DFT results

## CuV2O6 in P-1, (01-1) surface
r²SCAN results
surface energy per unit area: 0.5 J m⁻²

## B₂F₄ in P2₁/c, (010) surface
r2SCAN+rVV10 results
surface energy per unit area: 0.2 J m⁻²

## bilayer Ruddlesden-Popper Sr₃Mo₂O₇, (101) surface
r²SCAN results
surface energy per unit area: 1.2 J m⁻²

## SmIO₅ in C2/c, (112̄) surface
r2SCAN+rVV10 results
surface energy per unit area: 0.8 J m⁻²

## AgMgGaTe₃ in C222₁, (011) surface
r2SCAN+rVV10 results
surface energy per unit area: 0.4 J m⁻²

## tetragonal TlS in I4/mcm, (110) surface
r2SCAN+rVV10 results
remark: may be polar
surface energy per unit area: 0.7 J m⁻²

## Ag2CdGeSe4 in Pna21, (310) surface
r²SCAN results
remark: perhaps lowered by a distortion
surface energy per unit area: 0.3 J m⁻²

## Ga₃PSe₃ in R3m, (112̄0) surface
r2SCAN+rVV10 results
surface energy per unit area: 0.8 J m⁻²

## HfTi₂N₃ in Immm, (105) surface
r²SCAN results
surface energy per unit area: 1.9 J m⁻²

## Ta₃C₂O in C2/m, (101̄) surface
r²SCAN results
surface energy per unit area: 1.8 J m⁻²

## TlIn2GaTe4 in I222, (031) surface
r2SCAN+rVV10 results
surface energy per unit area: 0.4 J m⁻²

## PdIn₆Sn₂ in C2, (110) surface
r2SCAN+rVV10 results
surface energy per unit area: 0.6 J m⁻²

## alpha-Al₂O₃ in R3̄c, (0001) surface
r²SCAN results
surface energy per unit area: 1.9 J m⁻²
expt.: Al2O3 (R-3c): mean surface energy = 1 J/m² (from equilibrium with liquid nickel, sessile drop)

## Fe₅Ge₂ in C2/m, (311̄) surface
r²SCAN results
surface energy per unit area: 1.6 J m⁻²

## sulvanite-type Cu₃NbSe₄, (100) surface
r2SCAN+rVV10 results
surface energy per unit area: 0.6 J m⁻²

## Y₂Au₂In in P4/mbm, (211) surface
r²SCAN results
surface energy per unit area: 1.1 J m⁻²